Simulation summary

crystal  space group  case  functional  remark  result
NaMo6S8  R-3  -  r2SCAN, from the optical spectrum  -  plasma frequency of the conduction electrons 1.84 eV
Li2MgH4  Fd-3m, cubic  temperature: 600, bands: hse06, doping: 21  Boltzmann transport with scattering in proportion to the density of states (r2SCAN's bands fitted to HSE06's, with spin-orbit coupling)  -  n-type Seebeck coefficient S (n = 10²¹ cm⁻³, T = 600 K, τ⁻¹ ∝ DOS) -95 μV/K; Seebeck coefficient at 600 K and a hole concentration of 10²¹ cm⁻³ with a scattering rate proportional to the density of states 230 μV/K
Sr2ZnO2Cl2  I4/mmm, tetragonal  -  r2SCAN+rVV10  or more  m_h* along the heaviest direction 50 m0
CaGeTe2  R-3m, rhombohedral  -  r2SCAN+rVV10  -  mean atomic volume 29.5 A^3/atom